| Compound | System | Functional | Remark | Upward displacement of the departing fragment at t = 281.5 fs [Å] | Upward displacement of the departing fragment at t = 310 fs [Å] | Upward displacement of the departing fragment at t = 334 fs [Å] |
|---|---|---|---|---|---|---|
| hydroxylated monoclinic HfO2(001), with 7.6 bridging OH per nm², then modified (OH replaced by F: 5.7 per nm²) | recoil ejection of Hf from the surface, kick along the outward normal to the Hf atom, which has 4 Hf-O and 2 Hf-F bonds to the surface and lies 1.16 Å below the highest atom, 1.06 nm² cell at 0 K, one trajectory after a recoil of 21.52 eV, the departing fragment being the kicked atoms with any ligands that hung on them, less any that have broken away | r²SCAN molecular dynamics | may be off, as the trajectory didn't conserve energy well | 6.51 | 7.02 | 7.53 |